Calculated properties

| compound | space group | system | method | remark | phonon thermal conductivity kph at 300 K for a Casimir length of 20 nm [W/mK] | phonon thermal conductivity kph at 300 K for a Casimir length of 100 nm [W/mK] | phonon thermal conductivity kph at 300 K for a Casimir length of 1000 nm [W/mK] |
|---|---|---|---|---|---|---|---|
| C | Fd-3m | Au at a substitutional site, 1 × 10^20 defects per cm^3, each with charge -1 and 2 unpaired electrons, no phonon scattering by free carriers | r2SCAN + T-matrix and Boltzmann transport | this method missed its lab check on dopants that give free carriers; leaves out scattering by the defect's spin or reorientation; rough, as its spin state depends on the k-points | 58.2 | 140 | 221 |